Computed values

r²SCAN predicts that a Ga atom (bonded to 4 O; 3.73 Å from the defect) at an O vacancy (charge 0; the missing O was bonded to 3 In and 1 Zn; nearest metals In at 1.7 Å, Zn at 1.7 Å, In at 2.3 Å, In at 2.6 Å and Ga at 3.6 Å) in InGaZnO₄ in the amorphous phase (remark: not checked against measurements; a learned potential made the glass; with the core hole its sign may differ) has an initial-state Ga 1s binding-energy shift (relative to its element's mean in the defect-free film) of -0.11 eV and an initial-state Ga 1s binding-energy shift (relative to the same atom without the defect) of -0.05 eV.